Computed values

DFT (r2SCAN) predicts that RuAl₃ (P6₃/mmc) (+1% biaxial strain in the (11-20) plane) has a strain normal to the (11-20) plane of -0.623 %.
DFT (r2SCAN) predicts that indium gallium zinc oxide (InGaZnO₄) (R3m) (+1.5% biaxial strain in the (11-20) plane) has a strain normal to the (11-20) plane of -1.485 %.
DFT-PBEsol predicts that Eu₃HgSTe₃ (R3m) (+3% biaxial strain in the (11-20) plane) has a strain normal to the (11-20) plane of -2.541 %.
DFT (r2SCAN) gives Hf₄AlC₃ (P6₃/mmc) (+1% biaxial strain in the (11-20) plane) a strain normal to the (11-20) plane of -0.423 %.
DFT (r2SCAN) predicts that Ti₄InN₂S (P6̄m2) (+2.4% biaxial strain in the (11-20) plane) has a strain normal to the (11-20) plane of -1.392 %.
DFT (r2SCAN) gives alpha-titanium (P6₃/mmc) (-0.5% biaxial strain in the (11-20) plane) a strain normal to the (11-20) plane of 0.465 %.
DFT (r2SCAN) gives GeSi₇C₂ (R3m) (-1% biaxial strain in the (11-20) plane) a strain normal to the (11-20) plane of 0.550 %.
hybrid DFT (HSE06) predicts that Ti3Si5C8 (P3m1) (+1% biaxial strain in the (11-20) plane) has a strain normal to the (11-20) plane of -0.517 %.